{"compound": "ordered Mg0.25Zn0.75Se", "space_group": "I-42m", "system": "interstitial Zn (Zn_i)", "method": "HSE06", "remark": "further charges may be stable", "double donor level (2+/1+) above E_v [eV]": 2.26, "double donor level (2+/1+) below E_c [eV]": 0.42, "donor level (1+/0) above E_v [eV]": 2.35, "donor level (1+/0) below E_c [eV]": 0.32}
{"compound": "In2MoO4(TeO3)2", "space_group": "P21/c", "system": "missing O atom (VO), Wyck. 4e, frac. coords [0.39, 0.58, 1.0]", "method": "DD-RSH-CAM", "remark": "further charges may be stable", "double donor level (2+/1+) above E_v [eV]": 2.53, "double donor level (2+/1+) below E_c [eV]": 2.26}
{"compound": "K2Si2O5", "space_group": "Cc", "system": "missing O atom (VO), Wyckoff position 4a (0.4, 0.08, 0.22)", "method": "DD-RSH-CAM", "remark": "further charges may be stable", "transition level (2+/0) above E_v [eV]": 5.22, "transition level (2+/0) below E_c [eV]": 3.86}
{"compound": "Ba2Y2O5", "space_group": "C2/m", "system": "substitutional N impurity at the O site (NO), 4i site at (0.34, 0, 0.62)", "method": "HSE06", "transition level (2+/0) above E_v [eV]": 1.30, "transition level (2+/0) below E_c [eV]": 3.05, "acceptor level (0/1−) above E_v [eV]": 1.82, "acceptor level (0/1−) below E_c [eV]": 2.53}
{"compound": "AgGeSiP3", "space_group": "Cm", "system": "substitutional As impurity at the Si site (AsSi)", "method": "r2SCAN with HSE06 band edges", "acceptor level (0/1−) above E_v [eV]": 0.04, "acceptor level (0/1−) below E_c [eV]": 0.27}
{"compound": "Zr3GeO8", "space_group": "I-42m", "system": "Zr-on-Ge antisite defect (ZrGe)", "method": "r2SCAN with HSE06 band edges", "remark": "further charges may be stable", "transition level (2+/0) above E_v [eV]": 0.63, "transition level (2+/0) below E_c [eV]": 5.09}
{"compound": "ordered BeGe0.5Si0.5P2", "space_group": "I-4", "system": "substitutional Li impurity at the Be site (LiBe), Wyckoff position 2c at (0, 0.5, 0.25)", "method": "r2SCAN with HSE06 band edges", "acceptor level (0/1−) above E_v [eV]": 0.06, "acceptor level (0/1−) below E_c [eV]": 1.52}
{"compound": "α-Al2O3", "space_group": "R-3c", "system": "Ca on Al's site next to Cl on O's site", "method": "r2SCAN", "double donor level (2+/1+) above E_v [eV]": -0.28, "donor level (1+/0) above E_v [eV]": 0.22}
{"compound": "ordered Mg0.5Hg0.5SnP2", "space_group": "I-4", "system": "missing Mg atom (VMg)", "method": "HSE06", "remark": "further charges may be stable", "double donor level (2+/1+) above E_v [eV]": 0.58, "double donor level (2+/1+) below E_c [eV]": 0.77, "transition level (1+/2−) above E_v [eV]": 0.74, "transition level (1+/2−) below E_c [eV]": 0.61}
{"compound": "Ca2BiVO6", "space_group": "Cmc21", "system": "substitutional Sn impurity at the Bi site (Sn_Bi)", "method": "DD-RSH-CAM", "donor level (1+/0) above E_v [eV]": 2.95, "donor level (1+/0) below E_c [eV]": 2.53, "acceptor level (0/1−) above E_v [eV]": 3.06, "acceptor level (0/1−) below E_c [eV]": 2.42}
{"compound": "orthorhombic perovskite KCaF3", "system": "missing F atom (VF), Wyckoff position 4c at (0.47, 0.25, 0.58)", "method": "r2SCAN with HSE06 band edges", "donor level (1+/0) above E_v [eV]": 6.85, "donor level (1+/0) below E_c [eV]": 2.12, "acceptor level (0/1−) above E_v [eV]": 8.43, "acceptor level (0/1−) below E_c [eV]": 0.53}
{"compound": "RbAgSe4", "space_group": "P212121", "system": "substitutional As impurity at the Se site (AsSe), Wyckoff position 4a (0.14, 0.36, 0.82)", "method": "HSE06", "donor level (1+/0) above E_v [eV]": 0.44, "donor level (1+/0) below E_c [eV]": 1.51, "acceptor level (0/1−) above E_v [eV]": 1.09, "acceptor level (0/1−) below E_c [eV]": 0.85}